First-principles data

r2SCAN gives MgPd2Sb (Fm-3m) a B0 of 119 GPa.
r²SCAN+rVV10 gives trigonal Mo₈Be₂Li₅Si₁₄N₃₂ (P-3m1) a B0 of 145 GPa.